When Bi2OSe2 (space group Cmc21) is calculated with HSE06+SOC, the thermopower S (undoped, T = 600 K) is -288 uV/K and the thermopower S (undoped, T = 900 K) is -213 uV/K.